Calculated properties

compound	symmetry	functional	theoretical band gap [eV]
PuMg2Bi2	P-3m1	HSE06 hybrid DFT	0.00